Q: What does r²SCAN+rVV10 give for Ba3MgGa (Cmcm)?
A: The unscreened Drude ħω_p is 2.50 eV, the smallest eigenvalue of the unscreened plasma frequency tensor is 1.19 eV, the lowest plasmon excitation energy is 7.03 eV, the −ε′/ε″ (633 nm) is 0.38, the fraction of incident sunlight absorbed by an opaque specimen is 41 % and the visible light transmittance of a 10 nm film is 33 %.